an m-ZrO2 (-111) slab in vacuum (P21/c, 6 cation layers) (bare, doped with 1 Si for Zr per 44 Å² cell, dopants in the second cation layer) was studied in r2SCAN on r2SCAN+rVV10 geometries (remark: the same calculation in r2SCAN+rVV10 missed its lab check), where its silicon segregation energy ΔE_seg (zero at the film center, negative = more stable) equals -0.044 eV per Si.
Within PBEsol on r2SCAN+rVV10 geometries, a free-standing (001) film of 6 cation layers cut from polar orthorhombic (Pca21) Hf0.5Zr0.5O2 (polar axis c, Hf and Zr in alternate planes, 1×2 cell, with 2 × (OH⁻ added on the positive face and H⁺ added on the negative face), doped with 1 Si for Hf per 53 Å² cell, dopants in the outermost cation layer at the polarization's negative face) (remark: the same calculation in r2SCAN+rVV10 missed its lab check; includes a lasting rearrangement of the host; the doped film is only metastable with the dopants in the middle) is found to have a silicon segregation energy ΔE_seg (zero at the film center, negative = more stable) of -1.982 eV per Si.